Simulation summary

Crystal; Symmetry; Functional; Shear modulus (Hill average) [GPa]; Young's modulus (Hill average) [GPa]; Elastic constant C11 [GPa]; Elastic constant C12 [GPa]; Elastic constant C13 [GPa]; Elastic constant C33 [GPa]
Ca3Pt4Zn; I4/mmm; PET-OMAD-S (machine-learned potential); 31.45; 85.31; 128.9; 66.18; 93.20; 141.2
Mg2Zn3S2Te3; R3m; PET-MAD-S 1.6 (machine-learned potential); 21.52; 56.28; 81.91; 32.95; 28.84; 94.53
MgY2HfO6; R-3; MACE-MPA-0 (machine-learned potential); 63.09; 156.5; 285.7; 114.5; 32.91; 109.4
CaZnO2; I41/amd; SevenNet-0 (machine-learned potential); 48.13; 127.2; 165.7; 62.51; 98.58; 271.4